Simulation summary

orthorhombic ordered MgZn0.5Cd1.5Hf (Fmmm, no. 69)
functional: BLYP
remark: doubtful: it includes the strain energy of another functional's geometry
energy of mixing from MgHfZn2 and MgHfCd2 in the P4/mmm structure: 20.50 meV/atom